At the r2SCAN level, Hf6RuSb2 (space group P-62m) shows a B_0 of 133 GPa. At the r2SCAN level, Ti2Ni8IrPtAl4 (space group Cmm2) shows a B_0 of 197 GPa. According to r2SCAN, FeB-type YPt has a B_0 of 111 GPa. At the r2SCAN level, Ti3AlN (space group Pm-3m) shows a B_0 of 174 GPa.